{"compound": "Ce-doped polar orthorhombic Hf0.5Zr0.5O2 (Pca2₁) with Ce on 6.25% of cation sites", "system": "(001) thin film under -1% biaxial strain, one quasirandom Hf15Zr15Ce2O64 supercell", "method": "DFT-LDA", "remark": "not checked against measurements", "one third of the trace of the static dielectric tensor at fixed strain": 23.3, "clamped out-of-plane dielectric constant of the film (static)": 24.6, "mean optical dielectric constant": 5.50, "εaa(0) at fixed strain, a being the long axis": 20.4, "εb at fixed strain (static)": 25.0, "static dielectric constant along the polar c axis at fixed strain": 24.6}
{"compound": "loss of one H atom from adsorbed C2H5 to the N/Ti-terminated TiN(100) surface, leaving CH3CH* and H*", "method": "harmonic transition-state theory on RPBE//rev-vdW-DF2", "log10 k_fwd (s⁻¹) at 200 °C": -10.3, "log10 k_fwd (s⁻¹) at 300 °C": -6.4, "log10 k_fwd (s⁻¹) at 400 °C": -3.6, "log10 of the site-normalized backward rate constant in s⁻¹ at unit coverages, 300 °C": 8.1}